formula & symmetry & system & functional & remark & mean density of states in a window of roughly ±0.2 eV centred on E_F [states/eV per atom] \\
\hline
orthorhombic YGeBi(001) surface & Cmcm, orthorhombic & 6.2-Å-thick slab & HISS & doubtful & 0.344 \\
tetragonal Ni₄Sc₅Mg(110) surface & P4/mmm, tetragonal & 6.7-Å-thick slab & r²SCAN+rVV10 & doubtful & 0.680 \\
CrB-type YGe(110) surface & - & 11.8-Å-thick slab & GGA-PBEsol & - & 0.681 \\
tetragonal Pd₅ZrCa₄(110) surface & P4/mmm, tetragonal & 9.7-Å-thick slab & r²SCAN & doubtful & 0.503 \\
orthorhombic AlLa₃Mg(001) surface & Cmcm, orthorhombic & 5.4-Å-thick slab & r²SCAN+D3(BJ)+SOC & - & 1.030 \\
tetragonal PdIr₂Ti₃(110) surface & P4/mmm, tetragonal & 8.1-Å-thick slab & r²SCAN+SOC & - & 0.897 \\
PtGe₂ & - & (110)-oriented film, approximately 11 Å thick, with Ni on the outermost Pt sites & GGA-PBEsol & - & 0.370 \\
tetragonal Al₅Ni₂Co₂Ir(110) surface & P4mm, tetragonal & 4.1-Å-thick slab & HSE & doubtful & 0.390 \\